Simulation summary

* Y-Ir-Ga compound Y<sub>3</sub>Ir<sub>2</sub>Ga<sub>7</sub> (space group Cmmm): DFT-r2SCAN real part of the dielectric function at 633 nm -4.6, imaginary permittivity ε″ at 633 nm 21
* Ba-Sr-Ca compound BaSr<sub>2</sub>Ca<sub>9</sub> (space group P4/mmm): DFT-r2SCAN average QTAIM charge of Ba 0.62 e, average QTAIM charge of Sr 0.88 e, average QTAIM charge of Ca -0.26 e
* cesium thallium magnesium bromide CsTlMgBr<sub>4</sub> (space group P2<sub>1</sub>/m): r²SCAN + SOC band gap E<sub>g</sub> including spin-orbit coupling (r2SCAN) 3.61 eV
* Sc-Ti-Ga compound ScTiGa (space group P4/nmm): DFT-r2SCAN DOS at the Fermi level 0.60 per eV per atom
* Ca-La-Cu compound CaLa<sub>2</sub>Cu (space group Cmcm): DFT-r2SCAN cell volume per atom 31 Å3/atom
* lanthanum cobalt germanide LaCo<sub>9</sub>Ge<sub>4</sub> (space group I4/mcm): DFT-r2SCAN Co–Co nearest-neighbor distance 2.33 Å, NN Co–Ge separation 2.38 Å, NN La–Ge separation 3.26 Å
* TiTa2Ru3 (space group P4/mmm): DFT-r2SCAN ΔH<sub>f</sub> -0.5 eV per atom
* Y-Ag compound Y<sub>2</sub>Ag (space group Cmcm): DFT-r2SCAN ε<sub>2</sub> at 3 eV excluding the intraband (Drude) term 7.1, ε<sub>2</sub> at 5 eV excluding the intraband (Drude) term 4.2
* yttrium osmium boride Y<sub>2</sub>OsB<sub>6</sub> (space group Pbam): DFT-r2SCAN lightness (L*) 73, CIELAB a* -1, CIELAB b* 0.00, CIE 1976 a,b chroma 1
* BaRh3Si2 (space group P6/mmm): DFT-r2SCAN ε<sub>2</sub> at 0.5 eV excluding the intraband (Drude) term 82, ε<sub>2</sub> at 0.75 eV excluding the intraband (Drude) term 24, ε<sub>2</sub> at 1 eV excluding the intraband (Drude) term 17, ε<sub>2</sub> at 1.25 eV excluding the intraband (Drude) term 16, ε<sub>2</sub> at 1.5 eV excluding the intraband (Drude) term 14, ε<sub>2</sub> at 2 eV excluding the intraband (Drude) term 17
* Ba<sub>5</sub>PN<sub>5</sub> (space group C2/m): DFT-r2SCAN DOS at the Fermi level 0.21 per eV per atom
* C<sub>18</sub>H<sub>12</sub>Cl<sub>2</sub>MnN<sub>6</sub> (space group P-1): r²SCAN+rVV10 1s-projected electron count per H site in the occupied bands 0.6, centre of gravity of the occupied H 1s states with respect to the top of the valence band -6.69 eV, 3p-projected electron count per Cl site in the occupied bands 5.7, centre of gravity of the occupied Cl 3p states with respect to the top of the valence band -2.45 eV
* Pt2TiAl (space group C2/m): DFT-r2SCAN ΔH<sub>f</sub> -1.0 eV per atom
* Ba2Au7Al12 (space group P-6): DFT-r2SCAN Ba 5d partial density of states at the Fermi level per eV per Ba atom 0.40, Au 5d partial density of states at the Fermi level per eV per Au atom 0.076, Al 3p partial density of states at the Fermi level per eV per Al atom 0.30
* barium palladium platinum silicide BaPdPt<sub>2</sub>Si<sub>2</sub> (space group P-3m1): DFT-r2SCAN DOS(E<sub>F</sub>) (with SOC) 0.49 per eV per atom
* As8Te9 (space group R-3m): r²SCAN+rVV10 worst-axis ρ<sub>0λ</sub> 998 ×10⁻¹⁶ Ω m²
* Co<sub>3</sub>(C<sub>4</sub>O<sub>4</sub>)<sub>2</sub>(OH)<sub>2</sub> (space group C2/m): r²SCAN shifted to the HSE06 gap real part of the refractive index at 589 nm with the electric field 26° off the a axis 1.70, refractive index n along [010] at λ = 589 nm 1.74, 589 nm refractive index for polarization 26° off the c-axis 1.87
* scandium indium silicide Sc<sub>2</sub>InSi (space group Amm2): DFT-r2SCAN 3d-projected electron count per Sc site in the occupied bands 1.8, occupied Sc 3d band center relative to the Fermi level -1.50 eV, 5s-projected electron count per In site in the occupied bands 1.2, occupied In 5s band center relative to the Fermi level -6.05 eV, 5p-projected electron count per In site in the occupied bands 2.5, occupied In 5p band center relative to the Fermi level -2.59 eV
* C<sub>16</sub>H<sub>34</sub>Cu<sub>2</sub>N<sub>8</sub>O<sub>2</sub>PtS<sub>4</sub> (space group P-1): r²SCAN+rVV10 shifted to the HSE06 gap photon energy hν at the 1 per micron onset of direct absorption 3.67 eV, calculated offset of the absorption onset above the band gap 0.48 eV, photon energy hν at the 10 per micron onset of direct absorption 4.52 eV, α<sub>dir</sub>(589 nm) 0.00 per μm, ideal PCE at 0.5 μm absorber thickness (direct transitions only) 1.3 %
* Ba<sub>8</sub>NSe<sub>3</sub>S<sub>3</sub> (space group R-3m): r²SCAN+rVV10 DOS at the Fermi level 0.14 per eV per atom
* Sr-Cu-Al compound Sr<sub>2</sub>Cu<sub>9</sub>Al (space group Cmmm): DFT-r2SCAN magnitude of the Al quadrupole coupling constant 5.18 MHz, highest NQR transition frequency for Al 1.54 MHz
* In10SnS14 (space group Pm): DFT-HSE06 calculated smallest direct gap 1.85 eV, bandgap calculated with spin–orbit coupling (SOC) 1.66 eV, calculated min. direct gap (incl. SOC) 1.84 eV
* CrB-type yttrium monosilicide: DFT-r2SCAN modulus of elasticity in shear 70.0 GPa, Young's modulus E 168 GPa, Poisson's ratio (μ) 0.20, ρ<sub>calc</sub> 4.47 g cm⁻³, hydrostatic bulk modulus 93.4 GPa, Ranganathan–Ostoja-Starzewski anisotropy index 0.39; vs experiment: density = 4.515 g/cm³ (X-ray)
* Mg-Zr compound Mg<sub>3</sub>Zr<sub>5</sub> (space group Pmm2): DFT-r2SCAN Mg–Mg nearest-neighbor distance 3.13 Å, Zr–Zr nearest-neighbor distance 3.13 Å